Computed values

Task: estimate the r²SCAN molecular dynamics result for one impact of a neutral 50 eV Ar atom on Si0.5Ge0.5(100)-(2×1), with one Cl on each dimer atom (incident along the normal, aimed at a point 0.1 Å from the middle of the widest gap between the top atoms, on a line that passes 1.85 Å from Ge 1.2 Å below the top and 0.23 Å from Ge 2.5 Å below the top, slab at 0 K, at the moment of the greatest force on the projectile) (remark: the slab is thin for this impact; one trajectory, not a mean).
Answer: projectile depth below the topmost host atom (negative if above) 1.34 angstrom

Task: estimate the DD-PBE0 result for N_O in amorphous In-Ga-Zn-O (In:Ga:Zn = 2:3:1) (on a fourfold-coordinated O site with Ga (1.87, 2.04 Å) and In (2.26, 2.41 Å) neighbors in the defect-free host) (remark: a learned potential made the glass; not checked against measurements, and a related check on crystals missed; one site in one model; may include the glass's own relaxation).
Answer: E<sub>c</sub> − ε(+/-) 1.69 eV and ε(+/-) − E<sub>v</sub> 2.00 eV

Task: estimate the DFT-HSE06 result for Sb substitutional at the Mo site of freestanding single-layer 2H-MoTe<sub>2</sub> (remark: such values missed their lab check).
Answer: ε(0/-) − E<sub>v</sub> 0.88 eV, E<sub>c</sub> − ε(0/-) 0.69 eV and absolute (0/-1) transition level (vacuum level = 0) -4.33 eV

Task: estimate the ωB97M-V//ωB97X-D3(BJ) result for the gas-phase electron-impact reaction e + Ni(O<sub>2</sub>CH) → Ni + O<sub>2</sub>CH⁺ + 2e with rearrangement of the cation (remark: not checked against measurements).
Answer: thermodynamic threshold (T = 0 K) 11.66 eV

Task: estimate the HSE06 on r²SCAN geometries result for an O atom (neighbours Zn at 1.95 Å (which has 4 O), Ga at 1.96 Å (4 O), In at 2.11 Å (5 O), In at 2.26 Å (6 O); 2.46 Å from the defect) at interstitial H (charge -1; as H on metal; nearest metals Ga at 1.6 Å, Ga at 1.8 Å, Ga at 2.6 Å, Zn at 2.7 Å and Zn at 3.4 Å) in a-InGaZnO<sub>4</sub> at a low density of 5.24 g/cm³ (remark: such values missed their lab check; a learned potential made the glass; usually not the lowest form at this charge).
Answer: ¹⁷O NMR quadrupolar coupling parameter C_Q 3.64 MHz and η (EFG) 0.24

Task: estimate the DFT-r2SCAN result for wurtzite Al0.67Sc0.33N with Gd on 2.08% of the cation sites (stress-free, one quasi-random Al31Sc16GdN48 cell, uniform polarization reversal through the layered hexagonal structure).
Answer: ½ΔP on switching, c-axis component 109.8 μC cm⁻²

Q: What does DFT-r2SCAN give for interstitial C at the asymmetric 70° grain boundary (10 -6 -4 1)/(8 -6 -2 -9) in hcp Ru (site ranked 2 of 94 from the most stable by a learned potential, 0.99 solute atoms per nm²)?
A: The minimum C-Ru distance is 1.97 angstrom, the carbon solute charge by Bader partitioning is -0.79 e and the volume of the Voronoi polyhedron around the C solute is 10.2 Å³.

Q: What does r²SCAN ΔSCF give for the metal atom (of those within 4 Å) whose 1s level changes most at interstitial H (charge +1) in non-crystalline In–Ga–Zn oxide with [In]:[Ga]:[Zn] = 1:3:2 (remark: not checked against measurements; a learned potential made the glass)?
A: The site-to-site variation (1σ) in the Ga 2p core-level shift across the 8 sites where the atom in question is Ga is 0.24 eV and the site-to-site variation (1σ) in the Zn 2p core-level shift across the 10 sites where the atom in question is Zn is 0.32 eV.